compound	system	theory	remark	coating-induced work function change [eV]
bare Cu(100) substrate	ordered monolayer of the phosphonic acid C6H2F5O3P (R-PO(OH)2 → RPO3H* + ½ H2, R = pentafluorophenyl), 2.63 molecules per square nanometre, with 1 in the computational cell	BEEF-vdW on rev-vdW-DF2 geometries	this kind of calculation missed its lab check; such changes were mostly too negative	0.02